First-principles data

Crystal; Symmetry; System; Functional; Result
wurtzite AlN; P63mc; Zr on Al's site next to a vacancy of Al, charge 0, spin 1, about Cs symmetry; r2SCAN on HSE06 geometries; "total net spin on aluminum atoms 0.01 electrons; total net spin on nitrogen atoms 1.99 electrons; total net spin on zirconium atoms 0.01 electrons"
α-Al2O3; R-3c, no. 167; point defect Rh_Al, charge -1, spin 1/2, about C1 symmetry; DD-PBE0 on HSE06 geometries; "total net spin on aluminum atoms 0.00 electrons; total net spin on oxygen atoms 0.22 electrons; total net spin on rhodium atoms 0.78 electrons"